Q: What does HSE06 give for Li2Po (Fm-3m)?
A: The volume is 25 Å³/atom.

Q: What does revTPSS give for TiRh3 (R-3m)?
A: The density of states within about 0.4 eV of the Fermi level is 0.873 states/eV per atom.

Q: What does HSE06 give for BaSrMgMoO6 (F-43m) (at 20 GPa)?
A: The computed band gap is 3.6 eV.

Q: What does r2SCAN give for CrAu3 (Pm-3m)?
A: The density is 15.61 g/cm³, the mean distance to the nearest neighbour is 2.891 Å, the lattice constant a is 4.089 Å and the mean distance from the Au site to its 12 nearest neighbours is 2.891 Å.